First-principles data

Compound, Symmetry, Method, Remark, Mixing energy relative to MgIrZn2 and MgIrLi2 in the I4/mmm structure [meV atom⁻¹]
Zn3LiIr2Mg2, C222, PET-OMAD-S (machine-learned potential), doubtful: the cell and its end members may not have kept one structure, -25.68
ZnLiIrMg, F222, TM, doubtful: the cell and its end members may not have kept one structure, -37.50